Simulation summary

compound	space group	functional	L* (CIELAB colour)	redness (a*)	CIELAB b*	CIELAB chroma
orthorhombic Au5Y6	Immm	r2SCAN meta-GGA	77	-2	22	23
monoclinic Pd2Se3	C2/m	r2SCAN meta-GGA	82	-1	4	4
CaHf2N3	P63/mmc	r2SCAN meta-GGA	52	28	16	32
V2WAl	P4/mmm	r2SCAN meta-GGA	79	0.00	-1	1
orthorhombic Ga9Rh2Mg3	Immm	r2SCAN meta-GGA	82	1	1	1
tetragonal Ga4Ag3MgBa2	P-4m2	r2SCAN meta-GGA	84	-4	13	14
tetragonal PtMoTa6	I4/mmm	r2SCAN meta-GGA	81	1	3	3
monoclinic PtGe	C2/m	r2SCAN meta-GGA	77	-2	-1	2